Computed values

HSE06 hybrid DFT gives tetragonal rubidium rhenium oxide (RbReO4) (I41/a, No. 88) a calculated band gap Eg of 5.82 eV. HSE06 hybrid DFT predicts that tetragonal hafnium copper antimonide (Hf2CuSb3) (P-4m2, No. 115) has a calculated band gap Eg of 0.00 eV. r2SCAN meta-GGA predicts that monoclinic Ag5GaAl6 intermetallic (C2/m, No. 12) has a calculated band gap Eg of 0.00 eV. HSE06 hybrid DFT gives monoclinic HfNF (P21/c, No. 14) a calculated band gap Eg of 3.67 eV. HSE06 hybrid DFT gives cubic Cs3AsO3 (P213, No. 198) a calculated band gap Eg of 4.37 eV. r2SCAN+rVV10 predicts that NaP15 (P-1) has a calculated band gap Eg of 1.53 eV. HSE06 hybrid DFT predicts that orthorhombic lead neptunium oxide (Pb2NpO5) (Immm, No. 71) has a calculated band gap Eg of 3.02 eV. r2SCAN+rVV10 gives rhombohedral AlSiPo (R-3m, No. 166) a calculated band gap Eg of 1.00 eV. r2SCAN meta-GGA gives orthorhombic niobium tungsten molybdenum boride (NbW2MoB4) (Amm2, No. 38) a calculated band gap Eg of 0.00 eV. r2SCAN+U+rVV10 gives rhombohedral Tl2MnGeCl6 (R-3, No. 148) a calculated band gap Eg of 3.00 eV. HSE06 hybrid DFT predicts that triclinic C14H6CrO6S (P-1, No. 2) has a calculated band gap Eg of 2.25 eV. HSE06 hybrid DFT gives orthorhombic calcium zinc tin oxide (CaZnSnO4) (Imma, No. 74) a calculated band gap Eg of 3.37 eV.